NiAs-type AlAs (No. 194), Ga at the Al position (Ga_Al), 1 of 24 replaced; DFT-r2SCAN; mean density of states in a window of roughly ±0.4 eV centred on EF 0.195 states/eV per atom